formula & space group & case & method & remark & result \\
\hline
orthorhombic V$_5$Ge & Cmmm & 10 GPa & r2SCAN & without LO-TO splitting & highest zone-center phonon frequency 357 cm⁻¹ \\
monoclinic ordered SiTe$_{1.5}$S$_{0.5}$ & Cm & - & LDA & - & formation energy -0.13 eV per atom \\